compound  space group  system  functional  workfunction [eV]
monoclinic Zn2Mg(0 0 1) surface  C2/c  9.6 Å slab  r2SCAN  3.82
hexagonal Fe6YSi6(10-11) surface  P6/mmm  7.4 Å slab  r2SCAN  4.65
Pt3Ag7  -  (110) film, about 9 Å thick ({111} on the underlying cubic axes)  HSE06  4.75
tetragonal Zn2Cu2Ca(1 0 0) surface  I4/mmm  4.1 Å slab  HSEsol  3.55
orthorhombic Al5AgW2Ti(0 1 0) surface  Fmm2  6.7 Å slab  r2SCAN+rVV10  4.44
tetragonal W3Ta2(1 0 1) surface  P4/mmm  12.5 Å slab  HSE06  3.71
rhombohedral Al2CoTi(11-20) surface  R-3m  4.1 Å slab  HSE06  3.99
Au2Sn  I4/mmm  (101) surface, 6.8 Å film  HSE06  4.44
tetragonal GaPdLa2(1 1 0) surface  P4/mmm  10.3 Å slab  r2SCAN  2.71
tetragonal Ni5Pt(1 1 0) surface  P4/mmm  7.3 Å slab  optPBE-vdW  5.26
tetragonal Rh4MgGe6(0 0 1) surface  I-42m  9.0 Å slab  r2SCAN+SOC  5.03
tetragonal AgAuPdCa(1 0 0) surface  I-4m2  6.3 Å slab  optB88-vdW  3.33